Simulation summary

| formula | symmetry | theory | remark | top zone-centre optical mode [cm-1] |
|---|---|---|---|---|
| K4LiCuAsP | Cm | PET-OMAD-S (machine-learned potential) | without LO-TO splitting | 480 |
| La2CCl2 | P-3m1 | r²SCAN+D3(BJ) | without LO-TO splitting | 451 |
| Cr2Fe3Ni4 | C2/m | SevenNet-l3i5 (machine-learned potential) | without LO-TO splitting | 272 |
| SnSi4O9 | C2 | GGA-PBEsol | without LO-TO splitting | 1067 |